Simulation summary

* Cu3Se2 (space group P-421m, tetragonal), (100) facet, 12.5 Å film: vdW-DF-C09 (remark: doubtful: it includes the strain energy of another functional's geometry) surface formation energy 1.39 J/m²
* BaSrPt2Sb6 (space group Amm2), (110) surface, 8.0 Å film: r2SCAN meta-GGA (remark: doubtful: it includes the strain energy of another functional's geometry) surface formation energy 0.34 J/m²
* ordered TiSi1.5Ge0.5 (space group C2, monoclinic), (100) facet, 8.5 Å film: DFT (PBE) WF 4.21 eV
* In2Ga2PAs3 (space group C2, monoclinic): DFT (PBE) cell parameter a 13.13 Å, b-axis length 5.920 Å, length of lattice vector c 5.917 Å, density ρ 5.044 g/cm^3, ⟨dNN⟩ 2.487 Å, lattice angle β of the conventional cell 116.6 degrees
* rhombohedral Sb, (11-20) facet, 8.8 Å film: r2SCAN meta-GGA (remark: doubtful) density of states within about 0.2 eV of the Fermi energy 0.141 states/eV per atom
* InGa3Te2Se2 (space group P3m1, trigonal), neutral indium antisite on the gallium site (next to 1 Ga and 3 Te), 32-atom cell, from the pure elements: MACE-MPA-0+D3(BJ) (machine-learned potential) formation enthalpy 0.30 eV
* TiW6 (space group C2/m, monoclinic), (110) facet, 8.6 Å film: DFT (PBEsol) density of states within about 0.2 eV of the Fermi energy 0.798 states/eV per atom
* ordered Hf0.5Zr0.5O2 (space group Pc, monoclinic), neutral hafnium antisite on the zirconium site, 24-atom cell: PBE0@PBE calculated maximum gap around the Fermi energy 6.824 eV, calculated energy gap between occupied and unoccupied states 6.824 eV
* ordered Ga0.5Al0.5P (space group Pmc21, orthorhombic), (010) facet, 6.7 Å film: PET-OMat-S (machine-learned potential) surface formation energy 0.62 J/m²
* Hf5C2N3 (space group R-3m, rhombohedral), (100) facet, 11.2 Å film: r2SCAN meta-GGA density of states within about 0.2 eV of the Fermi energy 0.293 states/eV per atom
* LiSbTe2 (space group P-3m1, trigonal), (10-10) facet, 14.8 Å film: optB88-vdW EA 4.37 eV
* LuScSi2O7 (space group C2, monoclinic), gallium dopant on a silicon site, 1 in 8: HSEsol calculated maximum gap around the Fermi energy 5.692 eV, calculated energy gap between occupied and unoccupied states 0.437 eV, net μ_spin per cell 1 μ_B, maximum local spin moment 0.539 μ_B
* Bi2Sb2S3TeSe2 (space group Pm, monoclinic): PBE+D3(BJ) density ρ 6.484 g/cm^3, ⟨dNN⟩ 2.796 Å, cell parameter a 7.021 Å, b-axis length 4.054 Å, length of lattice vector c 18.93 Å, lattice angle β of the conventional cell 97.27 degrees
* HfZrTi2O8 (space group Pm, monoclinic): PET-OMat-S (machine-learned potential) cell volume per atom 19.0 Å3/atom
* CoNi (space group P-6m2, hexagonal), gold dopant on a cobalt site, 1 in 18: MACE-MPA-0 (machine-learned potential) substitution energy 0.90 eV
* Ti2TaNbRu4 (space group R-3m, rhombohedral), neutral niobium antisite on the ruthenium site (next to 1 Nb, 3 Ta and 4 Ti), 32-atom cell, from the pure elements: PET-MAD-S 1.6 (machine-learned potential) formation enthalpy 0.58 eV
* WMoSeTe3 (space group P3m1, trigonal), bismuth dopant on a selenium site, 1 in 4: optB88-vdW (remark: doubtful: it includes the strain energy of another functional's geometry) substitution energy 1.87 eV
* MgAl (space group R-3m), (10-10) surface, 5.3 Å film: DFT (PBE) density of states within about 0.2 eV of the Fermi energy 0.434 states/eV per atom
* ordered In0.5Ga0.5Sb (space group P3m1, trigonal), (11-20) facet, 9.1 Å film: DFT (PBE) ionization potential 4.76 eV
* BNbO4 (space group I41/amd, tetragonal), (110) facet, 4.4 Å film: DFT (PBE) calculated band gap 2.50 eV
* InGaO3 (space group R-3, rhombohedral): DFT (PBEsol) cell parameter a 5.242 Å, length of lattice vector c 14.12 Å, density ρ 6.897 g/cm^3, ⟨dNN⟩ 1.988 Å, avg. distance from In to its 6 NNs 2.194 Å
* Mn8Ru4Si3Ge (space group P-43m, cubic): vdW-DF (remark: doubtful) density of states within about 0.4 eV of the Fermi energy 0.478 states/eV per atom, maximum local spin moment 2.542 μ_B
* B2 MgSc (space group Pm-3m, cubic), (110) facet, 10.1 Å film: DFT (PBEsol) Fermi-level density of states 1.690 states/eV per atom
* bromargyrite (AgBr), neutral bromine self-interstitial, 32-atom cell, Ag-rich: PET-OMat-S (machine-learned potential) formation enthalpy 1.56 eV